1. gas-phase electron-impact dissociative ionization AlF(NH2)2 + e⁻ → F⁺ + Al(NH2)2 + 2e⁻: B2GP-PLYP-D3(BJ)//ωB97X-D3(BJ) (remark: not checked against measurements) minimum energy thermochemically required for the reaction at 0 K 24.21 eV
2. the gas-phase dissociative ionization e⁻ + BH3(NMe3) → BH3 + NMe3⁺ + 2 e⁻: ωB97M-V//ωB97X-D3(BJ) (remark: not checked against measurements) minimum energy thermochemically required for the reaction at 0 K 9.25 eV
3. gas-phase ion-pair formation e⁻ + SnH3Me → SnH2Me⁺ + H⁻ + e⁻: CCSD(T)//ωB97X-D3(BJ) (remark: not checked against measurements) minimum energy thermochemically required for the reaction at 0 K 9.65 eV
4. gas-phase dissociative ionization e⁻ + AlMe3(SMe2) → AlMe2(SMe2)⁺ + CH3 + 2 e⁻: PBE0-D3(BJ)//ωB97X-D3(BJ) (remark: not checked against measurements) minimum energy thermochemically required for the reaction at 0 K 8.39 eV
5. gas-phase ion-pair formation e⁻ + PdCl2(PMe3) → PdCl(PMe3)⁺ + Cl⁻ + e⁻: B2GP-PLYP-D3(BJ)//ωB97X-D3(BJ) (remark: not checked against measurements) minimum energy thermochemically required for the reaction at 0 K 6.93 eV
6. dissociative electron capture by gaseous SnF2Cl to give SnFCl⁻ and atomic fluorine: PBE0-D3(BJ)//ωB97X-D3(BJ) (remark: not checked against measurements) minimum energy thermochemically required for the reaction at 0 K 1.34 eV
7. gas-phase dissociative electron attachment e⁻ + InMe2(OCH2CF3) → InMe(OCH2CF3)⁻ + CH3: PBE0-D3(BJ)//ωB97X-D3(BJ) (remark: not checked against measurements) minimum energy thermochemically required for the reaction at 0 K 0.58 eV
8. gas-phase dissociative ionization e⁻ + SeMe(SMe) → Se(SMe) + CH3⁺ + 2 e⁻: r2SCAN-D4//ωB97X-D3(BJ) (remark: not checked against measurements) minimum energy thermochemically required for the reaction at 0 K 12.18 eV